Computed values

formula; symmetry; theory; remark; energy of formation [eV per atom]; observed
Rh3As2; P-3m1; rMS-RPBEl; -; -0.3; -
In2GaBP3Sb; Amm2; PET-OMat-S (machine-learned potential); -; -0.1; -
Hf3TiN4; Pmmm; BLYP; -; -1.7; -
cadmium silicon diphosphide chalcopyrite; -; DFT-LDA; -; -0.2; formation enthalpy = -108.8 kJ/mol
Pb2MgSSe2; Imm2; GGA-PBEsol; -; -0.8; -
Mo4ZnInC2; P-6m2; DFT-LDA; -; -0.1; -
YAgNiB2C; I-4m2; LAK; -; -0.2; -
NaGeP; P3m1; vdW-DF3-opt1; -; -0.3; -
LuAuSi; P6_3/mmc; r²SCAN+D3(BJ); doubtful: it includes the strain energy of another functional's geometry; -0.8; -
CaNi2InZn2; P-3m1; GGA-PBEsol; -; -0.2; -
Sc2GeS; R-3m; RPA@r²SCAN; -; -1.5; -
Sr8IrRu3; Pm-3m; PET-OMat-S (machine-learned potential); -; 0.4; -
Ga2Si2O7; Fd-3m; DFT-LDA; -; -2.6; -
Ba4SbI5; C2/m; HSE06 hybrid DFT; -; -1.9; -
Ba2Cu2In; Immm; PBEsol+D3(BJ); doubtful: it includes the strain energy of another functional's geometry; -0.1; -
Cu8Ag; I4/mmm; PET-OMat-S (machine-learned potential); -; 0.0; -